We ran HSE06@PBE on LaBiAl2O6 (R32) (+2% biaxial strain in the (0001) plane) and found that its calculated band gap is 3.80 eV.
We ran TPSS on O4 Si1 Sn1 (I4₁md) and found that its calculated band gap is 2.83 eV.
We ran rev-vdW-DF2 on Pt2 S1 Se7 Sn2 (P3m1) and found that its calculated band gap is 0.00 eV.
When Ag3 Pd3 Sb2 (I-4m2) is calculated with DFT-PBE, the calculated band gap is 0.00 eV.
When a sheet of Hf1 Se4 Sn1 is calculated with HSEsol, the calculated band gap is 0.25 eV.
When Bi1 F9 Sc2 (Cmmm) is calculated with DFT-PBE, the calculated band gap is 4.79 eV.
We ran DFT-PBEsol on F6 Pd1 Rb2 (Fm-3m) (under biaxial strain of -3% in the (001) plane, other dimensions fixed) and found that its calculated band gap is 2.13 eV.
When Sn2Ge5Si (P3m1) (-2.4% biaxial strain in the (0001) plane) is calculated with DFT-PBE, the calculated band gap is 0.00 eV.
When Ti2 W5 (Fmmm) (uniaxial strain ε = -0.75% along [001]) is calculated with DFT-PBEsol, the calculated band gap is 0.00 eV.
When AuGaTe2 (P4/mmm) (P4/mmm order with 50% unlike pairs) is calculated with MS2, the calculated band gap is 0.00 eV.
We ran GW (G0W0@LDA) on Hf1 S1 Se1 (P3m1) (biaxial ε_∥ = +3%, (0001) plane) and found that its calculated band gap is 1.45 eV.
When Ag1 F4 Sb1 (Cmmm) is calculated with DFT-PBEsol, the calculated band gap is 1.26 eV.